First-principles data

[SevenNet-l3i5 (machine-learned potential)] CdMg2STe2 in C222, no. 21: volume per atom = 28 Å3/atom
[PBEsol] MoFe4 in Fmmm (remark: doubtful: it relaxed to a cell whose proportions differ from the given one's by over 8%): electronic density of states near the Fermi level (within about 0.4 eV) = 0.852 states/eV per atom, near-E_F spin polarization = 13.83 %, largest atomic spin magnetic moment = 2.430 Bohr magnetons